r2SCAN+rVV10 predicts that 4H-SiC(0001) with 6.1 Cl atoms/nm² in place of OH in an initial monolayer of one OH per surface Si (0.98 nm² cell) (remark: on the hexagonally stacked one of this polytype's two terraces; the starting surface has a lower form) has a mean Bader charge of added Cl bonded to 1 Si of -0.77 e and a mean Cl-Si bond length for added chlorine bonded to 1 Si of 2.051 Å.
r2SCAN+rVV10 gives the reaction RuO4 → RuO4* (in which the surface's Si-N bond parts) at a full inhibitor layer of acetylacetone (enol) (bound by Hacac + NH2* → C5H7O2* + NH3; 3.4 per nm²), less one molecule per cell, on amorphous Si3N4 with 4.3 NH2 and 4.3 NH per nm² (1.16 nm² cell) (remark: not checked against measurements; from a constrained structure, not a true saddle; its edge-sharing tetrahedra may be unusually reactive; one patch of a glass that a learned potential made; other bonds change too; the slab has a lower form) an apparent activation energy relative to the separated reactants of 3.58 eV, an activation barrier from the adsorbed state of 4.21 eV and an increase in TS energy caused by the inhibitor, relative to the uninhibited surface, each at its best site of 3.18 eV.
DFT (LDA) predicts that wurtzite-structure ZnO containing 4.17 at.% lithium and 4.17 at.% boron relative to total cations (stress-free, one quasi-random Zn44Li2B2O48 cell) (remark: not checked against measurements) has a lattice parameter a of 3.151 Å and a lattice parameter c of 5.098 Å.
DFT (PBEsol) gives anatase TiO2 with 2 Ga for Ti and 2 interstitial H in 8 formula units (lowest arrangement found, stress-free, space group P21, the ideal anatase cell's axes a ≤ b) (remark: not checked against measurements) a lattice parameter a of 3.733 Å, a b of 3.733 Å, a c of 9.757 Å, a Vf.u. of 33.99 Å3 and a maximum absolute deviation of the lattice angles α, β, γ from 90° of 0.4 deg.
LC-ωPBE-D3(BJ)/SMD//B3LYP-D4 predicts that the hydrolysis of the Si-Si bond in SiF₃-Si(SiH₃)₃ (a cluster model of silicon) in aqueous solution (3 further explicit waters, in pure water, associative path) (remark: this method missed its lab check) has a Gibbs free energy barrier at 25 °C (largest rise from the reactants or any preceding minimum) of 84.7 kJ mol⁻¹ and a log10 of the Eyring rate constant per bond (s⁻¹) in pure water at 25 °C of -2.1.
rev-vdW-DF2 on r2SCAN+rVV10 geometries gives single-atom Sc on a free-standing graphene monolayer with a C divacancy (remark: not checked against measurements; leaving the opening costs more) a penetration barrier through the sheet from the landing site of 1.08 eV.
PBE0-D3(BJ) predicts that the gas-phase reaction SiMe3(NC4H8) + NH3 → SiMe3(NH2) + pyrrolidine (NC4H8: pyrrolidino) has a magnitude of the imaginary frequency at the transition state of 897 cm-1, a dTS(N-H), breaking bond of 1.394 Å, a dTS(Si-N), breaking bond of 1.908 Å, a transition-state N-H bond length (bond being formed) of 1.180 Å and a transition-state Si-N bond length (bond being formed) of 2.123 Å.
LC-ωPBE-D3(BJ)/SMD//B3LYP-D4 predicts that the formation of HCl and Ge(OH)₂(GeH₃)(OGeH₃) from HOCl and Ge(OH)₂(GeH₃)₂ in aqueous solution (undissociated molecules at 1 mol/L in pure water, no explicit solvent) (remark: checked against only a few measurements) has a reaction free energy at 25 °C of -296.2 kJ mol⁻¹.
r2SCAN+rVV10//rev-vdW-DF2 gives CH₃C(CH₃)NH on Si-terminated TaSi₂(10-12) (remark: the same calculation in rev-vdW-DF2 missed its lab check) an adsorption energy ΔE_ads (exothermic negative) of -1.88 eV and a ΔE_form with CH₄, NH₃ and H₂ gases as the energy reference of 1.64 eV.
HISS predicts that Fe on Si's site in alpha-quartz SiO2 (space group P3221) (net spin 4 μB at charge 0 and 5 μB at charge -1, in a metastable form at charge -1) (remark: this method missed its lab check) has a (0/−1) thermodynamic transition level above the valence band edge of 2.58 eV and a (0/−1) thermodynamic transition level below the conduction band edge of 6.39 eV.
PBE0-D3(BJ)//ωB97X-D3(BJ) predicts that the gas-phase ion-pair dissociation e⁻ + RhFCl → RhF⁺ + Cl⁻ + e⁻ (remark: not checked against measurements) has a thermochemical onset at 0 K of 9.16 eV.
ωB97M-V//PBE0-D3(BJ) predicts that the gas-phase reaction SiH3N(C(CH3)(NCH(CH3)2))(CH(CH3)2) → SiHN(C(CH3)(NCH(CH3)2))(CH(CH3)2) + H2 (remark: this method missed its lab check on main-group barriers) has an activation enthalpy at 298 K (one step) of 232.5 kJ mol⁻¹.
PBEsol on r2SCAN geometries predicts that Ag migration by the vacancy mechanism in TiC (space group Fm-3m) (on C's site, paired with a vacancy of C) (remark: not checked against measurements) has a solute–vacancy binding enthalpy at 0 K (positive when the pair is bound) of 0.12 eV.
RPBE//rev-vdW-DF2 predicts that C₂H₄ on Al/Rh-terminated RhAl(110) (remark: the same calculation in rev-vdW-DF2 missed its lab check on binding energies) has a harmonic-oscillator adsorption free energy at 10 Pa, 200 °C of 0.73 eV, a harmonic-oscillator adsorption free energy at 10 Pa, 300 °C of 0.97 eV and a harmonic-oscillator adsorption free energy at 10 Pa, 400 °C of 1.20 eV.
DFT (r2SCAN) predicts that an O atom (bonded to 4 In; 3.29 Å from the defect) at an O vacancy holding one H (charge +1; as H on metal; the missing O was bonded to 3 In; nearest metals In at 2.1 Å, In at 2.3 Å, In at 3.1 Å, In at 3.7 Å and In at 3.9 Å) in In₂O₃ (amorphous) (remark: not checked against measurements; a learned potential made the glass; includes a lasting rearrangement of the glass; without the cell's charged background, about 0.2 eV higher per unit of positive charge; with the core hole its sign may differ) has an initial-state O 1s core-level binding energy shift relative to the O average in the defect-free film of 0.66 eV and an initial-state oxygen 1s core-electron binding energy minus that of the same atom without the defect of -0.05 eV.
ωB97M-V//ωB97X-D3(BJ) predicts that removal of one neutral chlorine atom from ReOCl₂⁺ in vacuum to leave ReOCl⁺ (remark: not checked against measurements; a ground state's spin is unsure) has a 0 K dissociation energy of 4.22 eV.